First-principles data

* tetragonal Ga3 In1 Ir4 Sr2 [P-4m2]: DFT-r2SCAN formation energy -0.6 eV per atom
* Ba5Fe4S11 [Pmn21]: r²SCAN+rVV10 formation energy -1.6 eV per atom
* hexagonal Ga1 Ge5 Mn6 Zr1 [P-6m2]: DFT-r2SCAN formation energy -0.3 eV per atom
* rhombohedral F6 Ir1 Mg1 [R-3]: DFT-r2SCAN formation energy -2.5 eV per atom
* orthorhombic Ca2 K1 N4 Re1 [Pmn2_1]: DFT-r2SCAN formation energy -0.9 eV per atom
* Rh6Ga5 [Immm]: DFT-r2SCAN formation energy -0.7 eV per atom
* orthorhombic Ga2 Mg1 Sr1 [Pnma]: DFT-r2SCAN formation energy -0.4 eV per atom
* monoclinic Al3 C3 Mn4 Zr2 [C2/c]: DFT-r2SCAN formation energy -0.5 eV per atom